DFT results

A Ta-on-B substitution (Ta_B) in zinc-blende boron nitride (q = +2) was studied in HSE06 (remark: from a small supercell, whose images affect the defect strongly), where its Ta–N interatomic distance (4 closest N neighbours) equals 1.84 Å and its radial force constant kr between Ta and each of its 4 nearest N neighbours equals 36.3 eV/Å².
A Ta-on-Al substitution (Ta_Al) in wurtzite aluminum nitride (#186) (q = +2) was studied in PBEsol, where its Ta–N interatomic distance (3 closest N neighbours) equals 1.94 Å, its radial force constant kr between Ta and each of its 3 nearest N neighbours equals 20.5 eV/Å², its d(Ta–N) for the 4th nearest N atom equals 1.95 Å and its k_stretch(Ta–N) for the 4th nearest N equals 18.2 eV/Å².